DFT results

At the DFT-PBEsol level, monoclinic Ti2Al2O7 (space group C2/c) (uniaxial [001] strain of +2.25%) (remark: doubtful) shows a conduction-band effective mass of 4.37 mₑ. According to vdW-DF2, tetragonal ZrMgO3 (space group P4mm) (with the lattice vectors of MgTiO3) has a conduction-band effective mass of 0.41 mₑ. At the SCAN level, monoclinic C4H4FN3O (space group P21/c) (under 4 GPa pressure) shows a conduction-band effective mass of 3.01 mₑ. At the DFT-r2SCAN level, monoclinic GaAuSTe (space group Cc) shows a conduction-band effective mass of 0.34 mₑ. At the rVV10 level, triclinic C5H5NO3 (space group P-1) (remark: doubtful) shows a conduction-band effective mass of 3.12 mₑ. According to DFT-PBEsol, tetragonal Zn2SiS4 (space group I-42d) has a conduction-band effective mass of 0.39 mₑ. According to DFT (LDA), triclinic C6H2B2Cl2O4 (space group P-1) (under 2 GPa pressure) has a conduction-band effective mass of 1.58 mₑ. At the DFT-r2SCAN level, monoclinic BeSnMg2Se4 (space group C2/m) shows a conduction-band effective mass of 0.38 mₑ. At the DFT-r2SCAN level, orthorhombic ordered Cs0.5Rb0.5CuS0.5Se0.5 (space group Amm2) shows a conduction-band effective mass of 0.40 mₑ. At the HSE06+D3(BJ) level, C4H10Br2CuN10 (space group P-1) (at 2 GPa) (remark: doubtful) shows a conduction-band effective mass of 6.12 mₑ. At the HSE06+D3 level, triclinic GaAgP2SeS5 (space group P1) shows a conduction-band effective mass of 0.35 mₑ. At the SCAN level, rhombohedral ordered In0.2Al0.8P0.8Sb0.2 (space group R3m) ((0001) biaxial strain, ε = +1%) shows a conduction-band effective mass of 0.36 mₑ. At the rVV10 level, C4H12Ag2N4O8Pt (space group P21/c) (at 0.5 GPa) shows a conduction-band effective mass of 1.73 mₑ. At the DFT (LDA) level, monoclinic C2H6Zn (space group P21/c) (under 2 GPa pressure) shows a conduction-band effective mass of 1.74 mₑ. According to AM05, monoclinic BiCs4AsO5 (space group Cm) has a conduction-band effective mass of 1.37 mₑ. At the GLLB-SC level, defect chalcopyrite Ga2HgSe4 shows a conduction-band effective mass of 0.14 mₑ.